Simulation summary

- AsNbPTa [Pmm2], -3% biaxial strain in the (001) plane: r²SCAN-L calculated E_gap 0.00 eV
- GePdZr [F-43m], on the lattice of ZrPdSn: GGA-PBEsol average nearest-neighbor distance 2.732 Å, ⟨d_NN⟩ (Ge site, 4-fold coordination) 2.732 Å
- CN2Ru2Ti [Cm], on the lattice of TiMo2CN2: PBEsol+DMFT largest lasting magnetic moment of any d shell in the paramagnetic regime 0.180 Bohr magnetons, max. instantaneous d moment 1.606 Bohr magnetons, ratio of the quasiparticle effective mass to the band mass 1.163
- Sr2WO5 [C2/c]: HSE formation enthalpy -2.70 eV/atom
- Ta2HfW3 [Cmmm]: MACE-MPA-0 (machine-learned potential) lowest zone-center optical phonon frequency (negative if imaginary) 50.44 cm⁻¹
- Al3GaO4 [C2]: DFT-LDA mean electronic dielectric constant ε_∞ 4.446, directionally averaged long-wavelength refractive index 2.108
- BaCu2O2 [I4_1/amd]: HLE17 calculated E_gap 2.46 eV
- B11 AuTi, +3.38% shear strain between [110] and [001]: r²SCAN (remark: without LO-TO splitting) top zone-centre optical mode 292 cm⁻¹
- Ge5Sn3 [I-42m]: HISS (remark: doubtful: the cell and its end members may not have kept one structure) enthalpy of mixing ΔH_mix with respect to pure I41/amd tin and I41/amd germanium 37.80 meV per atom
- CoCuPt8 [Cmmm]: mTASK net spin moment 0.53 μB per atom
- AgCaPd2Zn2 [P-3m1]: SevenNet-l3i5 (machine-learned potential) C44 15.52 GPa, Hill-averaged Poisson ratio 0.370, longitudinal wave speed c_L in a polycrystal 3.593 km/s, transverse wave speed c_T in a polycrystalline solid 1.629 km/s, Debye temperature Θ_D from the average sound velocity 207.4 K
- GeLa3S2 [Immm]: HSE density of states N(E) averaged over approximately E_F ± 0.4 eV 0.276 states/eV per atom
- Hg7S3Te4 [Imm2]: GGA-PBEsol formation enthalpy -0.15 eV/atom
- F6In2RbY [R3]: DFT-LDA (remark: doubtful: it includes the strain energy of another functional's geometry) formation enthalpy -2.94 eV/atom
- BaO8Se2Sr [R-3]: HSE average volume per atom 16.1 A^3/atom
- GaInS2 [P2_1/m]: HSE (remark: without LO-TO splitting) top zone-centre optical mode 431 cm⁻¹